Task: estimate the SevenNet-0 (machine-learned potential) result for InGaNAs in P3m1, #156.
Answer: bulk modulus 65 GPa

Q: What does r²SCAN give for Ti2TaSi4Ge2 in C2, #5?
A: The bulk modulus is 156 GPa.

Task: estimate the r²SCAN result for Hf4FeZn intermetallic in P4/mmm, #123 (remark: doubtful: a missing or small moment may come from starting with too little spin, or none).
Answer: bulk modulus 130 GPa

Task: estimate the PET-MAD-S 1.6 (machine-learned potential) result for the zinc niobium fluoride ZnNbF6 in R-3, #148.
Answer: bulk modulus 26 GPa

Task: estimate the PET-MAD-S 1.6+D3(BJ) (machine-learned potential) result for Cs2PbGeSb2 in Cm, #8.
Answer: bulk modulus 22 GPa

Q: What does r²SCAN give for BaSrIrAl intermetallic in Cm, #8?
A: The bulk modulus is 25 GPa.

Q: What does GGA-PBEsol give for CdZn3Se2Te2 in Cm?
A: The bulk modulus is 53 GPa.

Task: estimate the GGA-PBEsol result for Na3H2I in Immm.
Answer: bulk modulus 20 GPa

Task: estimate the r²SCAN result for ScInGaAlO6 in R3, #146.
Answer: bulk modulus 149 GPa

Q: What does EAM (force field) give for Co3Ag2Cu2 intermetallic in I4mm, #107?
A: The bulk modulus is 133 GPa.

Task: estimate the MACE-MPA-0 (machine-learned potential) result for LaRhAl2 intermetallic in Cmcm, #63.
Answer: bulk modulus 71 GPa

Task: estimate the PET-OMAD-S (machine-learned potential) result for TiV5W6 in Immm.
Answer: bulk modulus 226 GPa